Computed values

crystal & space group & case & theory & remark & result \\
\hline
ZrHf3S6Se2 & Pm & under biaxial strain of +3% in the (001) plane & r²SCAN+rVV10 & - & hole conductivity effective mass (directional harmonic mean) 0.639 mₑ \\
Mo3WS4Te4 & Pm & - & rev-vdW-DF2 & - & hole conductivity effective mass (directional harmonic mean) 1.288 mₑ \\
scandium indium nitride ScInN2 & R3m & - & r2SCAN & - & hole conductivity effective mass (directional harmonic mean) 0.915 mₑ \\
Al3Ga3PAs5 & P3m1 & using the In3Al3PAs5 cell parameters & LDA & - & hole conductivity effective mass (directional harmonic mean) 0.074 mₑ; G_VRH 39.77 GPa; VRH Young's modulus 92.18 GPa; C11 103.7 GPa; C12 19.63 GPa \\
magnesium cadmium mercury sulfide MgCd2HgS4 & P3m1 & - & revPBE & - & hole conductivity effective mass (directional harmonic mean) 0.336 mₑ \\
willemite-II silicon nitride & - & under biaxial strain of +3% in the (001) plane, other dimensions fixed & r²SCAN+rVV10 & doubtful & hole conductivity effective mass (directional harmonic mean) 1.353 mₑ \\
indium aluminum antimonide InAl4Sb5 & R3m & at p = 3 GPa & PBEsol & - & hole conductivity effective mass (directional harmonic mean) 0.188 mₑ \\
strontium hafnium titanium oxide Sr2HfTiO6 & P4/mcc & - & rSCAN & doubtful & hole conductivity effective mass (directional harmonic mean) 2.086 mₑ \\
cubic double perovskite AgRb2SbBr6 & - & - & PBEsol & - & hole conductivity effective mass (directional harmonic mean) 0.300 mₑ \\
W4Se7Te & Cm & -2.4% biaxial strain in the (100) plane & PBE+D3(BJ) & doubtful & hole conductivity effective mass (directional harmonic mean) 0.594 mₑ \\
PaOBr3 (protactinium oxytribromide) & C2/m & - & LDA & doubtful & hole conductivity effective mass (directional harmonic mean) 2.107 mₑ \\
Nb2S5 & Pbam & - & SCAN & doubtful & hole conductivity effective mass (directional harmonic mean) 0.630 mₑ \\
hexagonal lanthanum oxysulfide & - & - & rSCAN & - & hole conductivity effective mass (directional harmonic mean) 1.452 mₑ \\
strontium bismuth tantalum oxide Sr2BiTaO6 & Pmm2 & - & r²SCAN+rVV10 & doubtful & hole conductivity effective mass (directional harmonic mean) 1.121 mₑ \\
sodium magnesium fluoride Na2MgF4 & I4/mmm & - & PBEsol & - & hole conductivity effective mass (directional harmonic mean) 3.284 mₑ; G_VRH 32.75 GPa; VRH Young's modulus 82.95 GPa; C11 123.0 GPa; C12 21.35 GPa \\
rubidium lead iodide RbPb2I5 & I4/mcm & - & PBEsol & - & hole conductivity effective mass (directional harmonic mean) 0.905 mₑ \\
zircon-type lutetium orthovanadate & I4_1/amd & +4.5% uniaxial deformation along [001], cell otherwise fixed & r2SCAN & - & hole conductivity effective mass (directional harmonic mean) 4.428 mₑ; energy relative to the unstrained structure 23.04 meV per atom; uniaxial tensile stress (negative in compression) 11.98 GPa \\
MoSSe & P-6m2 & +4.5% shear strain between [11-20] and [1-100] & PBE+rVV10L & - & hole conductivity effective mass (directional harmonic mean) 0.901 mₑ; energy relative to the unstrained structure 9.125 meV per atom; shearing stress (τ) 3.328 GPa \\
ZrTi3O8 & C222 & +3.6% shear strain between [100] and [010] & PBE & doubtful: the cells may differ in a second way, such as a distortion that only some of them made, so their differences needn't come from the stated change & hole conductivity effective mass (directional harmonic mean) 2.662 mₑ; energy relative to the unstrained structure 1.770 meV per atom; shearing stress (τ) 1.402 GPa \\
yttrium scandium indium nitride Y2ScInN4 & C2/m & - & PW91 & - & hole conductivity effective mass (directional harmonic mean) 0.654 mₑ \\
tin bismuth tantalum oxide Sn2BiTaO6 & Pmm2 & - & LDA & doubtful & hole conductivity effective mass (directional harmonic mean) 0.854 mₑ \\
LuNbO4 (lutetium niobate) & P-4m2 & - & mBJ & - & hole conductivity effective mass (directional harmonic mean) 2.140 mₑ \\
AlScB2N4 & P3m1 & - & LDA & doubtful & hole conductivity effective mass (directional harmonic mean) 1.697 mₑ \\
ScAlO3 (scandium aluminate) & R32 & - & optB88-vdW & doubtful & hole conductivity effective mass (directional harmonic mean) 1.832 mₑ \\